Calculated properties

compound, symmetry, theory, remark, result
trigonal MgSnTeO₆, "P3̄1c, No. 163", r²SCAN, -, average second-order on-site IFC of Mg atoms 95 N/m; average second-order on-site IFC of Sn atoms 459 N/m; average second-order on-site IFC of Te atoms 768 N/m; average second-order on-site IFC of O atoms 245 N/m
hexagonal tungsten diselenide, "P6̄m2, No. 187", r2SCAN and r2SCAN+rVV10, signs depend on the cell's orientation, ionic Pockels coefficient r22 0.09 pm/V